DFT results

GGA-PBEsol predicts that TaRhCu₂Ni₂ (Imm2) has a density of states within about 0.4 eV of the Fermi energy of 0.741 states/eV per atom, a GH of 108.2 GPa, a VRH-averaged elastic modulus E of 282.1 GPa, an ω_max(Γ) of the simulation cell of 424.6 cm⁻¹, a mixing enthalpy with respect to F4̄3m TaRhNi₄ and F4̄3m TaRhCu₄ of 11.38 meV atom⁻¹ and a VRH Poisson's ratio of 0.304.

HSE predicts that Mg₂HfO₄ (I4₁/amd) has a lattice constant a of 8.590 angstrom.

r²SCAN predicts that a S_Te (q = 0) center (site 3 of 4) in Cd₆HgS₃Te₄ (R3m) (42-atom supercell, referenced to the pure elements) has a formation enthalpy of -0.47 eV.

HSE gives Hf₄NiPd₇Sn₄ (P4̄3m) a calculated bandgap of 0.00 eV.

HSE predicts that La₃Ni₂N₃P₂(100) (I4/mmm) (film 7.5 angstroms in thickness) has a density of states within about 0.2 eV of the Fermi energy of 0.316 states/eV per atom.

rMS-RPBEl gives Sc4AlAs3Se3 (Pmm2) a mixing enthalpy with respect to Pmm2 Al₅As₃Se₃ and Pmm2 Sc₅As₃Se₃ of 4.396 meV atom⁻¹.

r²SCAN predicts that a Cu_La (q = 0) center in CaLa₂Cu₂Al₇ (C2/m) (36-atom supercell, referenced to the pure elements) has a formation enthalpy of 2.25 eV.

MACE-MPA-0 (machine-learned potential) gives Ta₃MoW₂Al₂ (I4mm) a volume of 16.3 Å^3/atom.

HSE predicts that Ta₂O₅ (Pbam) has a calculated bandgap of 4.47 eV. Experiment gives Ta2O5 (phase not stated) a band gap of 3.9 eV.

HSE gives a Fe_Ge (q = 0) center in La₂Fe₂GeSi (P4mm) (cell size N_atoms = 24) (remark: doubtful: the cells may be in different spin or electronic states, so their differences needn't come from the stated change) a density of states within about 0.4 eV of the Fermi energy of 0.418 states/eV per atom and a M_tot per cell of 23.22 μ_B.

HSE gives ordered Ba₀.₂₅Sr₀.₇₅O (Amm2) (remark: doubtful: the cell and its end members may not have kept one structure) a mixing enthalpy with respect to P42/mnm BaO and P42/mnm SrO of 7.830 meV atom⁻¹.

GGA-PBEsol predicts that a Si_N center (site 2 of 2) in wurtzite-derived MgGeN₂ (on 1 of 16 sublattice sites) has a M_tot per cell of 1 μ_B and a maximum spin magnetic moment on a single atom of 0.263 μ_B.

PBEsol+DMFT gives the (11-20) surface of RbCrSe2 (R-3m) (7.6 Å film) a largest persistent d-electron local moment in the paramagnet of 3.269 μ_B and a largest unscreened (instantaneous) d-shell local moment of 3.459 μ_B.

r²SCAN gives a Sn_Al (q = 0) center in La₃CoAl₃Sn₂ (P31m) (cell size N_atoms = 27) a density of states within about 0.4 eV of the Fermi energy of 0.450 states/eV per atom, a DOS spin polarization near EF of 12.49 %, a M_tot per cell of 2.576 μ_B and a maximum spin magnetic moment on a single atom of 1.183 μ_B.

WC predicts that a neutral Pt-on-Sn antisite in TiPt6Sn (P4/mmm) (32-atom cell) has a density of states within about 0.4 eV of the Fermi energy of 0.592 states/eV per atom.

r²SCAN gives a two-dimensional (2D) nanosheet of MnRhCl₆ (C2) (layer count 1) a net spin moment of 0.50 μB/atom.